Within HSE06-D3(BJ)//r2SCAN+rVV10, the etch step (*O)SiF3 + Cl2(g) → *OCl + SiClF3(g) (Cl2 breaking the last Si-O back bond; once the site has reacted with 1 HF) on amorphous SiO2 (4.1 F nm⁻²) (Si site with initial d(Si–F) = 1.56, 1.56, 1.57 Å and d(Si–O) = 1.60 Å, 1.45 nm² supercell) (remark: r2SCAN+rVV10 missed its lab check on barriers; a lower path may exist; one patch of a glass that a learned potential made; one site of one small amorphous model; the surface is metastable, as it has a lower form) is found to have a forward activation barrier starting from the adsorbed reactant of 3.51 eV, a transition state energy with respect to the separated reactants of 3.30 eV, an ETS − E_products(ads) of 2.20 eV and a highest overall barrier between any state and a later state, with the desorption step counted of 3.51 eV. Within transition-state theory on RPBE with r2SCAN+rVV10's prefactor, a single zinc adatom at an A-type step, with its square microfacet, on Au(111) (remark: the same calculation in r2SCAN+rVV10 missed its lab check on barriers; only a scale, as the barrier is under 3 kT) is found to have a Γ_hop per path for step descent at 100 °C of 1.7e+11 s⁻¹, a Γ_hop per path for step descent at 250 °C of 3.6e+11 s⁻¹ and a Γ_hop per path for step descent at 400 °C of 5.6e+11 s⁻¹. Within r2SCAN on HSE06 geometries, Hf on Al's site next to a vacancy of O in α-Al2O3 (R-3c) (charge 0, spin 1/2, about C1 symmetry, nucleus: Al with 5 O at 1.88 to 2.02 Å, 2.91 Å from the atom with the most spin) (remark: the isotropic part lacks core polarization) is found to have a ²⁷Al isotropic hyperfine coupling constant of 179 MHz and a b(²⁷Al) = (A∥ − A_iso)/2 of 10.5 MHz. Within DFT (r2SCAN), an O atom (bonded to 1 Ga and 3 Zn; 2.75 Å from the defect) at interstitial H (charge -1; as H on metal; nearest metals In at 1.8 Å, Ga at 2.2 Å, Zn at 2.6 Å, Zn at 2.7 Å and Ga at 2.9 Å) in amorphous indium gallium zinc oxide with an atomic ratio of In:Ga:Zn = 5:1:6 (remark: such values missed their lab check; a learned potential made the glass; usually not the lowest form at this charge) is found to have an electric quadrupole coupling constant C_Q of the O-17 nucleus of -2.34 MHz and a η (EFG) of 0.73. Within r2SCAN+rVV10, the reaction O-H* + SiH3(NiPr2) → O-SiH3* + HNiPr2 (first ligand exchange) on hydroxylated MgO(111), with 13.1 bridging OH per nm² (cell area 0.91 nm²) (remark: not checked against measurements) is found to have a ΔE_ads of the pre-reaction complex (negative when bound) of -0.55 eV, a net energy change from isolated reactants to isolated products of -1.20 eV, a pre-desorption reaction energy E_rxn (vs. separated reactants) of -1.67 eV and an energy required to desorb the gaseous product of 0.47 eV. An O vacancy with one H 2.1 Å away (charge 0; as H on metal; the missing O was bonded to 4 Zn; the metals nearest to the vacant site are Zn at 1.9 Å, Zn at 2.0 Å, Zn at 2.1 Å, Zn at 2.4 Å and Zn at 2.7 Å) in amorphous In-Zn-O with In:Zn = 1:5 was studied in LAK on r2SCAN geometries (remark: not checked against measurements; a learned potential made the glass; it may ionize in a larger cell; this form is never the stable one in HSE06), where its overall ESR hyperfine broadening from In, Ga and H nuclei (standard deviation σ) equals 12.3 mT, its RMS field spread σB of the whole In, Ga and H EPR hyperfine pattern about its center of gravity (largest single-nucleus contribution excluded) equals 5.6 mT and its unpaired-spin participation ratio relative to the cell size (about 150 atoms) equals 0.081. Within ωB97M-V//ωB97X-D3(BJ), an intermediate complex in the gas-phase protolytic reaction between IrF6 and PH3 forming Ir(PH2)F5 and HF (S = 3/2, reacting bonds limited to Ir-F (old) and H-F (new)) (remark: not checked against measurements; strong spin-orbit coupling is left out) is found to have a H_rel (298 K, separated reactants as zero) of -48.5 kJ mol⁻¹. Within PBE0-D3(BJ)/SMD//B3LYP-D4, the aqueous reaction Ti(OSiH3)2(OH)-OSiH3 + HCl (Ti–O cleavage, Ti silicate cluster model) (3 extra explicit H2O, [preassociated etchant] = 1 M, via initial coordination of the entering group to the metal) (remark: this method missed its lab check; the change with temperature is unreliable; the metal has fewer neighbors than in many solids, so may react far more easily than its film; the metal may hold too few waters; ωB97M-V's barriers on metals are below measured ones; forms with a further bridge, which can be much lower, were left out) is found to have a log10 of the reaction rate per bond in 1/s from the Eyring equation at 80 °C with the preassociated etchant complex at 1 M of 5.5. Within r2SCAN molecular dynamics, the recoil ejection of SiCl from the surface of Si0.5Ge0.5(100)-(2×1), with one H on each dimer atom, then modified (H replaced by Cl: 3.3 per nm²) (kick along the outward normal to the group SiCl as a whole, which has 2 Si-Si and 1 Si-Ge bonds to the surface and whose Si lies 2.00 Å below the highest atom, 1.22 nm² cell at 0 K, one trajectory after a recoil of 9.558 eV) is found to have a height gain of the SiCl after 9.69 fs of 0.51 angstrom, a height gain of the SiCl after 20.1 fs of 1.01 angstrom, a height gain of the SiCl after 33.47 fs of 1.55 angstrom, a height gain of the SiCl after 48.68 fs of 2.06 angstrom, a height gain of the SiCl after 64.08 fs of 2.50 angstrom and a height gain of the SiCl after 86.08 fs of 3.04 angstrom. Y on Ge's site in alpha-quartz GeO2 (P3121) (charge +1, spin 1, about C1 symmetry, nucleus: O with 1 Ge at 1.70 Å and 1 Y at 2.01 Å, 3.03 Å from the atom with the most spin) was studied in hybrid DFT (HSE06) (remark: a lower, rearranged state exists; the ground state is unsure), where its Fermi contact hyperfine coupling a_iso of ¹⁷O equals -1.63 MHz, its anisotropic part b of the ¹⁷O hyperfine interaction (A∥ = a_iso + 2b) equals -1.93 MHz, its e²qQ/h for ¹⁷O equals -5.29 MHz, its quadrupole asymmetry parameter equals 0.17, its atomic spin population (Voronoi partitioning) equals 0.021 electrons and its s-orbital spin population in the atom's PAW sphere equals 0.001 electrons. Pd at an interstitial site in Zn2SnO4 (P4122) (chemical potentials referenced to the elemental phases) was studied in hybrid DFT (HSE06) (remark: a lower state may be missing; a hybrid suits this metal reservoir poorly; not checked against measurements), where its defect formation energy with EF halfway between the VBM and CBM equals 2.65 eV, its thermodynamically stable charge state at EF = E_VBM + Eg/2 equals 2 e, its E_f(q = +4, EF = E_VBM) equals -2.51 eV, its E_f(q = +3, EF = E_VBM) equals -1.89 eV, its E_f(q = +2, EF = E_VBM) equals -0.66 eV and its E_f(q = +1, EF = E_VBM) equals 1.31 eV. HF/H3PO4 attack on the Si–O bond of Si(NH2)2(OH)–OSiH3 (SiON cluster model) in water (3 additional explicit water molecules, 1 M preassociated etchant, alternative associative pathway, not the lowest path found) was studied in ωB97M-V/C-PCM//B3LYP-D4 (remark: this method missed its lab check), where its Δ‡G at 25 °C (greatest increase from the reactants or any preceding local minimum) equals 69.4 kJ mol⁻¹. A Ga atom (with a share of the trapped electrons; neighbours O at 1.86, 1.88 and 1.90 Å; nearest metal Ga at 2.43 Å; 4.04 Å from the defect) at interstitial H (charge -1; as a hydroxyl; nearest metals Ga at 2.5 Å, Ga at 2.5 Å, Ga at 2.6 Å, Ga at 3.0 Å and Ga at 3.1 Å) in amorphous Ga-Zn-O with Ga:Zn = 2:1 was studied in LAK on r2SCAN geometries (remark: such values missed their lab check; a learned potential made the glass; metals trap two of the electrons; includes a lasting rearrangement of the glass), where its nuclear quadrupole coupling constant C_Q of ⁷¹Ga equals 16.2 MHz and its η (EFG) equals 0.44. The etch step CHF3(g) → CHF2 (on 1 O) + F (on 1 W) (CHF3 breaking its C-F bond) on WO3(001) (monoclinic phase, bare surface) (1.08 nm² supercell) was studied in ωB97M-V//r2SCAN+rVV10 (remark: not checked against measurements; a lower path may exist), where its forward activation barrier starting from the adsorbed reactant equals 1.75 eV, its transition state energy with respect to the separated reactants equals 1.24 eV, its activation energy of the reverse reaction equals 1.59 eV and its overall barrier (largest rise from any state to a later one) equals 1.75 eV. Within r2SCAN+rVV10, a single Ga adatom on Al(111) (remark: this method missed its lab check on barriers) is found to have a ΔE_hop, easy direction of 0.058 eV. Within RPBE, Al_1 on Fe(100) (remark: the same calculation in r2SCAN+rVV10 missed its lab check on metal adatoms) is found to have an adatom adsorption energy, E_ads = E(slab+atom) − E(slab) − E(atom) of -3.480 eV.